First-principles data

gas-phase reaction ScCp2Cl → ScCpCl + Cp; ωB97M-V//PBE0-D3(BJ) (remark: not checked against measurements; unsure, as CCSD(T) disagrees); molar reaction enthalpy at 298 K 403.1 kJ mol⁻¹
Si-terminated C54-TiSi2(111) with one Ti atom 1.0 Å below the surface replaced by Ag, axes a < b < c; rev-vdW-DF2 (remark: the clean surface is partly reconstructed); signed vertical distance of Ag above the clean slab's top atoms -0.87 Å; shift of Ag from its lattice site 0.19 Å; nearest-neighbor Ag–Si distance 2.54 Å; nearest-neighbor Ag–Ti distance 3.09 Å; net charge on silver (Bader partitioning) -0.33 e; maximum host-atom displacement 0.39 Å
Rh (Fm-3m), interstitial C at the 1/2⟨110⟩ edge dislocation, Burgers vector 1/2⟨110⟩, line along ⟨112⟩, glide plane (111), one defect per 9.3 Å of line; r²SCAN on PBEsol geometries (remark: this method missed its lab check in other metals); Eb to the dislocation, positive if attractive 0.75 eV
α-cristobalite SiO2(101) with 4.9 × 10^14 cm⁻² single silanols, after adsorbing 3.7 × 10^14 cm⁻² HF, reaction HF(g) → HF(surface, split or whole), 1.63 nm² cell; rev-vdW-DF2//r²SCAN+rVV10 (remark: not checked against measurements); mean energy change of the reaction on going from zero to this coverage -0.86 eV; incremental reaction energy, averaged from 2.5 per nm² up to this coverage -0.59 eV
In-Ga-Zn oxide (amorphous, 3:1:1 metal atomic ratio), Ga atom (bonded to 4 O; 2.46 Å from the defect) at interstitial H (charge -1; as a hydroxyl; nearest metals Ga at 2.5 Å, In at 2.7 Å, In at 3.0 Å, In at 3.0 Å and In at 3.3 Å); DFT-r2SCAN (remark: not checked against measurements; a learned potential made the glass; it may ionize in a larger cell; metals trap two of the electrons, and in HSE06 such forms are almost never as stable as charge +1; includes a lasting rearrangement of the glass; without the cell's charged background, about 0.2 eV higher per unit of positive charge; with the core hole its sign may differ); Ga 1s binding energy shift in the initial-state approximation, relative to the Ga mean in the pristine film -0.11 eV; change in the atom's initial-state Ga 1s binding energy on introducing the defect 0.04 eV
a-InGaZnO4 at a low density of 4.75 g/cm³, In atom (with a share of the trapped electrons; neighbours O at 2.01, 2.19 and 2.31 Å; nearest metal In at 2.72 Å; 2.7 Å from the defect) at interstitial H (charge -1; as a hydroxyl; nearest metals Zn at 2.6 Å, Zn at 2.6 Å, In at 2.7 Å, Ga at 2.8 Å and Ga at 3.1 Å); LAK ΔSCF on r²SCAN geometries (remark: not checked against measurements; a learned potential made the glass; metals trap two of the electrons, and in HSE06 such forms are almost never as stable as charge +1; without the cell's charged background, about 0.2 eV higher per unit of positive charge); In 3d core-level binding energy shift relative to the In average in the defect-free film 0.00 eV
first transition state in the aqueous oxidation of the Si-Si bond of SiH(OH)-SiH2 in the ring SiH(OH)(SiH2)3 (a cluster model of amorphous silicon) by HO2⁻, 3 further explicit waters, etchant at 1 mol/L, multistep oxidation; at this point: Si-O forms; B3LYP-D4/C-PCM; silicon–silicon separation along the bond to the leaving group 2.358 Å; imag. freq. (abs. value) 101 cm^-1; incipient Si–O bond length 2.309 Å; angle between the forming bond and the leaving-group bond 79 °
fourth transition state in the aqueous cleavage of the Si-N bond of Si(NH2)3-NHBH2 (a cluster model of SiBN) by HF with H3O⁺, 3 further explicit waters, etchant at 1 mol/L, its parts already together, associative path; at this point: Si-F forms; ωB97M-V/SMD//B3LYP-D4; Wiberg bond order (WBO) of the silicon–nitrogen bond to the leaving group 0.70; intrinsic atomic orbital (IAO) charge on the Si center 1.77 e; IAO charge q(N) of the leaving atom -0.95 e; Wiberg bond order of the Si–F bond being formed 0.09
1st TS of Si-O scission in SiO2 wet etching (etchant HF, water solvent, cluster model Si(OH)3-OSiH3), 6 further explicit waters, etchant at 1 mol/L, associative path; at this point: Si-F forms; ωB97M-V/SMD//B3LYP-D4; Wiberg bond order (WBO) of the silicon–oxygen bond to the leaving group 0.62; intrinsic atomic orbital (IAO) charge on the Si center 1.90 e; IAO charge q(O) of the leaving atom -1.02 e; Wiberg bond order of the Si–F bond being formed 0.23
wurtzite Al0.83Sc0.17N with Y on 16.7% of the cation sites, stress-free, one quasi-random Al32Sc8Y8N48 cell, uniform polarization reversal through the layered hexagonal structure; DFT-r2SCAN (remark: the same calculation in r2SCAN+rVV10 missed its lab check; real films switch at far lower fields); forward-switching intrinsic Ec, from the steepest gradient of the energy–polarization path 19.3 MV/cm; homogeneous-switching coercive field from the path's steepest slope, backward 21.6 MV/cm
SiH3(NiPr2) adsorbed on CH3-terminated Si(111), with one CH3 on each top Si atom, coverage 0.87 per nm², intact; ωB97M-V//r²SCAN+rVV10 (remark: not checked against measurements); E_ads (negative for stable adsorption) -0.49 eV
gas-phase protolysis Pt(MeCp)(CH3)3 + HN(CH3)2 → Pt(N(CH3)2)(MeCp)(CH3)2 + CH4; transition-state theory with Eckart tunneling on r²SCAN-D4//ωB97X-D3(BJ) (remark: the same calculation in ωB97M-V missed its lab check on rates); log10 k at 100 °C (high-pressure limit, k in cm³ molecule⁻¹ s⁻¹) -36.1; log10 k at 200 °C (high-pressure limit, k in cm³ molecule⁻¹ s⁻¹) -31.9; log10 k at 300 °C (high-pressure limit, k in cm³ molecule⁻¹ s⁻¹) -29.0; log10 k at 400 °C (high-pressure limit, k in cm³ molecule⁻¹ s⁻¹) -26.9
polar orthorhombic ZrO2 (space group 29) with cation-site Be at 3.12% and compensating O vacancies on 1.56% of the O sublattice, stress-free, one quasi-random Zr31BeO63 cell, uniform polarization reversal through the tetragonal structure; DFT-r2SCAN (remark: not checked against measurements); ferroelectric switching barrier 22.8 meV per formula unit; energy difference between the reversed and initial states at fixed dopant positions 5.1 meV per formula unit; spontaneous polarization Ps (half the switched charge along c) 47.2 μC/cm²
the reaction CCHC(C)CHCCHC* → CHCCHC(C)CHC* + C* on Ru(10-11); RPBE//rev-vdW-DF2 (remark: not checked against measurements); ΔE_rxn (species adsorbed separately) -0.08 eV
gaseous CuCp2, name: bis(cyclopentadienyl)copper; ωB97M-V//ωB97X-D3(BJ) (remark: spin-contaminated); change in cation energy upon geometry optimization from the neutral structure (cation rearranges) -1.16 eV
CoCp2 adsorbed on bare W(110), coverage 0.88 per nm², intact; r²SCAN+rVV10 (remark: this method missed its lab check; partly dissociated, with a bond stretched by over 18%); E_ads (negative for stable adsorption) -3.87 eV
gaseous Mn(CO)4, name: tetracarbonylmanganese; r²SCAN-D4//ωB97X-D3(BJ) (remark: not checked against measurements; a ground state's spin is unsure); vertical IE 7.92 eV; EA_v 1.74 eV
amorphous SiN:H network in which H makes up 20% of the atoms (Si44N62H26 cell), reaction Si-N + H2 → Si-H + H-N of one molecule with one Si-N bond, at one 1.78 Å bond picked for a low product, with the attacked Si bonded to 4 N, and the leaving N to 3 Si at angles of 124° and 124° to the bond; transition-state theory on r²SCAN+rVV10 (remark: not checked against measurements; the glass is a bond-switching model; other bonds change too; may be several orders of magnitude too high; no tunnelling or back reaction); log10 rate coefficient (s⁻¹, molecule already at the bond, 25 °C) -8.5; log10 of the reaction rate per bond in s⁻¹ at 25 °C, in equilibrium with the gas at 1 bar -16.2
gaseous ZrCl3(OtBu), name: (tert-butoxo)trichlorozirconium; ωB97M-V//ωB97X-D3(BJ); O 2p weight in the hole orbital created by vertical ionization 46 %; C 2p weight in the hole orbital created by vertical ionization 28 %; Cl 3p weight in the hole orbital created by vertical ionization 16 %; H 1s weight in the hole orbital created by vertical ionization 5 %; r_rms (ionized orbital, vertical ionization) 2.1 Å
TaI5_ads → TaI4_ads + I_ads on aluminum-terminated Al3Ta(110); RPBE//rev-vdW-DF2 (remark: this method puts whole depositions too far uphill); ΔE_rxn (species adsorbed separately) -1.33 eV
BeO (No. 186), IDB* inversion domain boundary on (10-10), under 2% compressive biaxial strain in the plane; PBEsol on r²SCAN geometries (remark: not checked against measurements); fault energy per unit area 293 mJ/m²
polar orthorhombic (Pca21) ZrO2 with Be on 6.25% of the cation sites and compensating vacancies on 3.12% of the O sites, stress-free, one quasi-random Zr30Be2O62 cell; HSE06 on r²SCAN+rVV10 geometries (remark: not checked against measurements); calculated band gap Eg (counting any defect levels) 5.14 eV
gas-phase silyl group transfer between AlH(CH3)2 and Si2Cl6 producing AlH(SiCl3)(CH3) and SiCl3CH3; ωB97M-V//ωB97X-D3(BJ); ratio of the Eckart tunneling-corrected to the uncorrected rate constant for the highest TS at 100 °C 1; ratio of the Eckart tunneling-corrected to the uncorrected rate constant for the highest TS at 200 °C 1; ratio of the Eckart tunneling-corrected to the uncorrected rate constant for the highest TS at 300 °C 1; ratio of the Eckart tunneling-corrected to the uncorrected rate constant for the highest TS at 400 °C 1
hydroxylated α-Al2O3(1-102), with 4.1 terminal OH and 4.1 bridging OH per nm², etch step *Al + *OH + HBr(g) → *Al-Br + H2O(g) (HBr turning OH into H2O), 1.22 nm² cell; r²SCAN+rVV10 (remark: not checked against measurements); ΔEr from isolated reactants to desorbed products -0.06 eV; overall reaction energy at the most favorable site found, separated reactants to separated products -0.38 eV; ΔE_rxn (separated reactants → adsorbed products, before desorption) -1.65 eV
H_i in a-In-Ga-Zn-O (In:Ga:Zn = 2:1:1), mean over sites; DFT-HSE06 (remark: a learned potential made the glass; not checked against measurements; the RPA puts such levels lower in energy); charge transition level ε(+1/-1) below the CBM with the -1 state restricted to the hydride -1.03 eV
OH-terminated amorphous HfO2 (6.7 OH nm⁻²), reaction O-H* + HfCp(NMe2)3 → O-Hf(C5H5)(NMe2)2* + HNMe2 (HfCp(NMe2)3 = (cyclopentadienyl)tris(dimethylamido)hafnium) at a full inhibitor layer of trimethoxy(propyl)silane (bound by Si(nPr)(OMe)3 + H* → SiC5H13O2* + CH4O; 2.5 per nm²), less one molecule per cell,, 1.19 nm² cell, gas at 10 Pa; transition-state theory on HSE06-D3(BJ)//r²SCAN+rVV10 (remark: not checked against measurements; one patch of a glass that a learned potential made; with estimated vibrations); Arrhenius activation energy of the reaction from the adsorbed state at 250 °C 1.61 eV; log10 of the rate constant from the adsorbed state in s⁻¹ at 250 °C -5.5; common logarithm of the rate coefficient for the reverse process (per second) at 250 °C 9.3; lg of the reactive collision probability at the surface at 250 °C -14.8
gaseous LaI2(OH), name: hydroxodiiodolanthanum; ωB97M-V//ωB97X-D3(BJ) (remark: not checked against measurements); vertical IE 9.26 eV; adiabatic IE with rearrangement upon ionization 8.30 eV; electron affinity E(optimized neutral) − E(optimized anion) 1.20 eV
regular In–O bond near the interface between amorphous InGaZnO4 and amorphous Al2O3 on top of it, 2.0 Å into the amorphous InGaZnO4 from interface 1, total charge 0, reaction: In-O + H2 → In-H + H-O; HISS (remark: one path at one site in one model; the bonds that change differ from those named; an end point may not be fully relaxed; not checked against measurements); Ea (forward) 0.80 eV; back-reaction barrier, Eb,rev 1.61 eV; total-energy change from initial to final state -0.81 eV
ZrO2 in the tetragonal P42/nmc phase with 6.25% indium and 6.25% niobium substitution on the cation sublattice, stress-free, one quasi-random Zr28In2Nb2O64 cell; DFT-HSE06 (remark: not checked against measurements); pseudocubic lattice parameter, shortest axis 5.073 Å; intermediate pseudo-cubic cell parameter 5.081 Å; longest pseudocubic lattice constant 5.234 Å
NH3 adlayer on the Sc/Si-terminated ScSi(010) surface (c < a < b), 1.16 nm² cell; optB88-vdW//rev-vdW-DF2 (remark: not checked against measurements; at best metastable in rev-vdW-DF2; the program warned about an electronic state); average E_ads at 8.6 adsorbates/nm², negative for exothermic adsorption -0.75 eV
3C-SiC (No. 216), Ti_{Si} defect, neutral, 1e20 defects/cm³; HSE06 (partly with r²SCAN force constants) + T-matrix and Boltzmann transport (remark: the same calculation in r2SCAN missed its lab check; may not be converged in the phonon mesh; from a small supercell, whose images affect the defect strongly); LTC at room temperature with the defect modelled solely by its mass difference ΔM 385 W/(m K); κ_lat at room temperature with the defect modeled as a pure force-constant perturbation 355 W/(m K)
solution-phase reaction H2O + GeH(GeH3)3 → H2 + Ge(OH)(GeH3)3 (solvent: water), undissociated molecules at 1 mol/L in pure water, no explicit solvent; ωB97M-V/C-PCM//B3LYP-D4 (remark: checked against only a few measurements); ΔG of reaction (25 °C) 7.8 kJ mol⁻¹